[DFT-HSE06] KYbP2O7·2H2O (P21/c): theoretical bandgap = 4.78 eV
[DFT-r2SCAN] NaCoVSe3 (P21/m): theoretical bandgap = 0.00 eV
[DFT-HSE06] GaSi23 (Pm-3n): theoretical bandgap = 0.00 eV
[DFT-r2SCAN] Rb2CaBe2S4 (C2/m): theoretical bandgap = 3.37 eV